{"formula": "3R-NbS2", "sg": "R3m, no. 160", "xc": "GFN1-xTB (tight binding)", "remark": "doubtful: it relaxed to a cell whose proportions differ from the given one's by over 8%", "lowest zone-centre optic mode frequency (negative when imaginary) [cm⁻¹]": 155.2}
{"formula": "monoclinic MgAgScTe3", "sg": "Cm, no. 8", "xc": "PET-OMat-S (machine-learned potential)", "lowest zone-centre optic mode frequency (negative when imaginary) [cm⁻¹]": 23.47}
{"formula": "orthorhombic SrMg2Se3", "sg": "Immm, no. 71", "xc": "vdW-DF2", "lowest zone-centre optic mode frequency (negative when imaginary) [cm⁻¹]": -118.0}
{"formula": "CdHgZn2Se4", "sg": "P3m1", "case": "+6.75% shear strain between [11-20] and [1-100]", "xc": "Stillinger-Weber (force field)", "lowest zone-centre optic mode frequency (negative when imaginary) [cm⁻¹]": 40.35}
{"formula": "TlInS", "sg": "Cmcm", "case": "-2.4% biaxial strain in the (001) plane", "xc": "PET-OMAD-S (machine-learned potential)", "lowest zone-centre optic mode frequency (negative when imaginary) [cm⁻¹]": 16.29}
{"formula": "hexagonal SrAuP", "sg": "P-6m2, no. 187", "xc": "PET-MAD-S 1.6 (machine-learned potential)", "lowest zone-centre optic mode frequency (negative when imaginary) [cm⁻¹]": 47.99}
{"formula": "monoclinic InGa2Al3As4Sb2", "sg": "Cm, no. 8", "case": "-3% uniaxial deformation along [100]", "xc": "PET-OMAD-S (machine-learned potential)", "lowest zone-centre optic mode frequency (negative when imaginary) [cm⁻¹]": 37.14}
{"formula": "cubic Ti3Ir", "sg": "Fm-3m, no. 225", "xc": "DFT-HSE06", "lowest zone-centre optic mode frequency (negative when imaginary) [cm⁻¹]": 174.3}